Calculated properties

HI on the (0001) face of ruthenium precovered by N,N′-dimethylacetamidinate at 3.1 per nm², 1.59 nm² cell, Me-amd: N,N'-dimethylacetamidinate by optB88-vdW//rev-vdW-DF2 (remark: the same calculation in rev-vdW-DF2 missed its lab check on clean surfaces) -> adsorption energy (negative if bound) -0.38 eV